DFT results

[PET-OMAD-S (machine-learned potential)] ZrPtGe [Pnma], (010) surface, 4.0 Å film: surface formation energy = 1.87 J/m^2
[DFT-HSE06] orthorhombic Al1 Ga5 P5 Sb1 [Pmm2], Va_P⁰ center (site 4 of 5), 24 atoms/cell: calculated energy separation between the highest filled and lowest empty states = 0.000 eV
[DFT-HSE06] cubic Au1 La1 Y1 Zn1 [F4̄3m], Ag_Au center, 1 out of 8: substitutional energy = 0.99 eV
[DFT-HSE06] Pd4NiCuSn2 [Pmmm]: bulk elastic modulus = 155 GPa